Computed values

With RPBE//rev-vdW-DF2, we obtain for the reaction C2H5* → CH3* + CH2* on Mo(321) an activation barrier from the adsorbed reactant of 1.49 eV.
With optB88-vdW//rev-vdW-DF2, we obtain for the reaction CH3C(CH2)CHC(CH2)(CH3)O* → dmpd* + O* on Ru(10-15) (dmpd: 2,4-dimethylpentadienyl) (remark: the same calculation in rev-vdW-DF2 missed its lab check) an activation barrier from the adsorbed reactant of 0.53 eV.